formula & symmetry & method & result \\
\hline
BaNi4O8 (barium nickel oxide) & R-3m, no. 166 & r2SCAN+U shifted to the HSE06 gap & n(E ⊥ c) at 589 nm 2.92; real part of the refractive index for E ∥ c at 589 nm 2.29 \\
Rh2PtGe (rhodium platinum germanide) & Cmcm, no. 63 & r²SCAN & EFG tensor eigenvalue Vzz for Rh -1.25 ×10²¹ V/m²; (Vxx − Vyy)/Vzz at the Rh site 0.05; EFG tensor eigenvalue Vzz for Ge 8.99 ×10²¹ V/m²; (Vxx − Vyy)/Vzz at the Ge site 0.69; Ge quadrupolar coupling magnitude 42.6 MHz; highest pure quadrupole resonance frequency of germanium 6.82 MHz \\
PtTeCl2 & P-1, no. 2 & r2SCAN+rVV10 & formation energy from the elements -0.6 eV atom⁻¹ \\
Sr2Fe2OSe2F2 & I4/mmm, no. 139 & r²SCAN & density of states effective mass for electrons 8.9 m_e; NC (300 K) 6.7e+20 cm⁻³; energy offset of the next same-spin conduction band 0.50 eV; mh* 5.7 m_e; hole DOS effective mass 6.6 m_e; effective density of states for holes at T = 300 K 4.3e+20 cm⁻³ \\
PdCl5 (palladium chloride) & P-1, no. 2 & r2SCAN+rVV10 & in-plane electron effective mass 2.6 m_e; density of states effective mass for electrons 4.6 m_e; NC (300 K) 2.4e+20 cm⁻³; energy offset of the next same-spin conduction band 0.04 eV; mh* 1.9 m_e; hole mass mh along the layers 1.4 m_e \\
Mg2InGa & P4/mmm & r²SCAN & mean Bader charge on magnesium atoms 1.48 e; mean Bader charge on indium atoms -1.24 e; mean Bader charge on gallium atoms -1.73 e \\
Ca2H2(CN2) & P-3m1, no. 164 & r²SCAN & carbon 2p occupation number per atom 1.9; centroid of the occupied C 2p PDOS (E_VBM = 0) -4.85 eV; nitrogen 2p occupation number per atom 4.1; centroid of the occupied N 2p PDOS (E_VBM = 0) -3.19 eV; hydrogen 1s occupation number per atom 1.7; centroid of the occupied H 1s PDOS (E_VBM = 0) -1.57 eV \\
MgSb2Te4 & R-3m, no. 166 & r2SCAN+rVV10 & B/G ratio 1.70; speed of sound (longitudinal) 3.16 km/s; shear-wave speed cs 1.82 km/s; Debye sound velocity vD 2.02 km/s; TD 191 K; glass limit of κ_lat 0.38 W/(m K) \\